Calculated properties

## Y₈Sb₃Te₄ [C2/m]
DFT (PBEsol) results
DOS within ~0.4 eV of EF: 0.465 states/eV per atom

## Ru5AuGa6 [Immm], (001) surface, 12.7 Å film
r2SCAN meta-GGA results
surface energy: 1.9 J m-2

## HfAs [Cmcm], (110)-oriented surface, 10.0 Å thick layer
PET-MAD-S 1.6 (machine-learned potential) results
surface energy: 1.7 J m-2

## PtPd₄Bi, (010) film, ~8 Å thick, indexed on the ordered crystal's axes, outermost Pd replaced by Ni
HSE12 results
magnetic moment per atom: 0.4 μB per atom

## V₂PdCu [P4/mmm]
AM05 results
DOS within ~0.4 eV of EF: 1.033 states/eV per atom

## GaAl₃N₃Sb [P3m1]
rVV10 results
V/N: 15 Å^3/atom

## Ga₃Al₂N₂P₃ [I4̄m2], neutral N-on-P antisite defect (next to 4 Al), 50 atoms/cell
rVV10 results
calculated electronic gap between occupied and empty levels: 0.070 eV

## gamma′-Ni₃Al, substitutional Rh impurity at the Al site, 1 out of 8
HISS results
remark: doubtful: the run may have ended in a false, metastable or unconverged electronic or spin state
DOS within ~0.4 eV of EF: 0.250 states/eV per atom
spin polarisation near the Fermi level: -24.46 %
total spin moment ms of the cell: 10.57 μB
maximum local spin moment: 1.353 μB